According to DFT (r2SCAN), RbLu(SO4)2 (P2/c) has an average volume per atom of 14.1 Å³ per atom.

At the r2SCAN+U level, Ti2VO6 (P21/c) shows an average volume per atom of 10.2 Å³ per atom.

According to r2SCAN+rVV10, trigonal Sn3CrP4 (P3) has a formation energy per atom of -0.02 eV atom⁻¹.

According to hybrid DFT (HSE06), Y2CoVN4 (C2/m) has a formation energy per atom of -1.21 eV atom⁻¹.

At the DFT (r2SCAN) level, tetragonal Al3FeN4 (P-42m) shows a stabilization energy of the most stable spin configuration found, collinear or not, relative to the trial's own configuration of 48.8 meV per magnetic atom, an energy gain of noncollinear order at fixed geometry of 65.7 meV per magnetic atom, a relative spin angle θ for the closest neighbors that are not collinear of 115 deg, a stabilisation energy of non-collinear magnetic order with respect to the lowest-energy collinear order of 47.5 meV per magnetic atom, a noncoplanar stabilization energy relative to the most stable coplanar or collinear spin configuration of 0.0 meV per magnetic atom and a magnetization allowing for noncollinear spins of 0.03 T.

At the DFT (r2SCAN) level, Zr2Cr3Si5 (P63/mmc) shows an average volume per atom of 16.1 Å³ per atom.

At the r2SCAN+rVV10 level, Ba4Bi2O (I4mm) shows a density of 6.29 g/cm³, an E_compound − E_competing phases of -60 meV per atom and a cohesive energy per atom of 4.14 eV atom⁻¹.

At the r2SCAN+rVV10 level, the (11-29) surface of Cs2SrCdI6 (R3) shows a surface energy per unit area of 0.19 J/m2.